{"formula": "NbTiMo4", "sg": "Cmm2", "xc": "SevenNet-l3i5 (machine-learned potential)", "remark": "without LO-TO splitting", "top optical phonon [cm⁻¹]": 235}
{"formula": "YPdP", "sg": "P6₃/mmc", "case": "biaxial ε_∥ = +3%, (0001) plane", "xc": "HSE", "remark": "without LO-TO splitting", "top optical phonon [cm⁻¹]": 258}
{"formula": "YZnGa₂Al₄", "sg": "P4/mmm", "xc": "MACE-MPA-0 (machine-learned potential)", "remark": "without LO-TO splitting", "top optical phonon [cm⁻¹]": 282}
{"formula": "Pb₄GeSn₃", "sg": "Cmm2", "case": "+3.6% uniaxial deformation along [001]", "xc": "r²SCAN", "remark": "without LO-TO splitting", "top optical phonon [cm⁻¹]": 187}
{"formula": "Rh2CuAl3", "sg": "P3m1", "xc": "GGA-PBEsol", "remark": "without LO-TO splitting", "top optical phonon [cm⁻¹]": 370}
{"formula": "GeSe₂", "sg": "P6₃mc", "xc": "rVV10", "remark": "doubtful: it relaxed to a cell whose proportions differ from the given one's by over 8%; without LO-TO splitting", "top optical phonon [cm⁻¹]": 248}
{"formula": "NaDyS₂", "sg": "R3̄m", "case": "biaxial ε_∥ = +2%, (112̄0) plane", "xc": "MACE-MPA-0 (machine-learned potential)", "remark": "without LO-TO splitting", "top optical phonon [cm⁻¹]": 258}
{"formula": "MoCu₂", "sg": "I4/mmm", "xc": "HSEsol", "remark": "without LO-TO splitting", "top optical phonon [cm⁻¹]": 234}
{"formula": "MgHe₂TiF₆", "sg": "Fm3̄m", "xc": "r²SCAN", "remark": "without LO-TO splitting", "top optical phonon [cm⁻¹]": 672}
{"formula": "SrScAgSe3", "sg": "Cmcm", "xc": "r²SCAN", "remark": "without LO-TO splitting", "top optical phonon [cm⁻¹]": 235}
{"formula": "LuMgNO", "sg": "P4/mmm", "case": "in the LuFeNO lattice", "xc": "GGA-PBEsol", "remark": "without LO-TO splitting", "top optical phonon [cm⁻¹]": 599}
{"formula": "SnSb₂O₆", "sg": "C2/c", "xc": "GGA-PBEsol", "remark": "doubtful: differences from other cells or methods may come from unequal k-meshes, smearings or other settings; without LO-TO splitting", "top optical phonon [cm⁻¹]": 767}